Within r2SCAN, SnPbZrTiO6 (Imm2) is found to have a hole mass (harmonic mean over directions) of 0.588 m_e.

Within HSE06, a (11-20)-oriented ordered AlP0.6As0.4 surface (R3m) (slab thickness = 5.9 Å) is found to have a calculated smallest direct gap of 1.037 eV.

A neutral In vacancy (V_In) in Sc2InN3 (P-3m1) (periodic cell with 48 atoms) was studied in r2SCAN (remark: doubtful: the moment doesn't fit the electron count, so bands are partly filled on this k-mesh), where its net spin moment of the cell equals 1.953 μB and its largest spin moment on one atom equals 0.220 μB.

Within Buckingham (force field), a (001)-oriented TiO2 surface (Pnma) (slab thickness = 13.6 Å) is found to have a surface energy of 0.7 J/m². Experiment gives TiO2 (rutile, P42/mnm) a mean surface energy of 2.2 J/m² (anhydrous surface).

BaSr2Ca3Hg4 (Pm) was studied in PBEsol, where its density of states within about 0.4 eV of the Fermi level equals 0.886 states/eV per atom and its energy of mixing from Sr3Ca3Hg4 and Ba3Ca3Hg4 in the Amm2 structure equals 1.860 meV/atom.

The (11-20) surface of TiP-type HfAs (P63/mmc) (3.8 Å film) was studied in r2SCAN, where its work function equals 4.6 eV.

a (0001)-oriented K3P surface (P63/mmc) (slab thickness = 9.7 Å) was studied in PBE0@PBE, where its electron affinity equals 1.3 eV.

Within PBEsol, a (10-10)-oriented VCrSe2 surface (P-3m1) (slab thickness = 6.3 Å) (remark: not the ground state) is found to have a net moment of 0.9 μB per atom.

Within r2SCAN, a neutral Sn vacancy (V_Sn) (site 6 of 7) in ordered Sn0.875Si0.125 (P3m1) (periodic cell with 32 atoms) is found to have a mean outward shift of the defect site's first shell of neighbours of -0.324 Å and a largest shift of a host atom of 0.499 Å.

Within PBE+D3(BJ), a freestanding sheet of InAl2Se2S (remark: doubtful) is found to have an electron affinity of 3.8 eV.

Within PET-OMAD-S (machine-learned potential), a (100)-oriented Na2LiCo3O6 surface (C2/m) (slab thickness = 18.9 Å) is found to have a surface energy of 0.8 J/m².

a (001)-oriented Pd4S surface (P-421c) (slab thickness = 8.3 Å) was studied in SevenNet-l3i5 (machine-learned potential), where its surface energy equals 1.0 J/m².

a (010)-oriented SrSnS2 surface (P21/c) (slab thickness = 17.5 Å) was studied in PBEsol, where its ionization potential equals 3.8 eV.

Within PBEsol+D3(BJ), CuInP2Se6 (P-31c) (remark: doubtful: it includes the strain energy of another functional's geometry) is found to have an energy of formation of -0.1 eV per atom.

Within PBE+rVV10L, TiVGeSi3 (C2) is found to have a density of states within about 0.2 eV of the Fermi level of 0.348 states/eV per atom.

a (11-20)-oriented ZrTiNbN3 surface (P3m1) (slab thickness = 9.3 Å) was studied in MACE-MPA-0 (machine-learned potential), where its surface energy equals 2.1 J/m².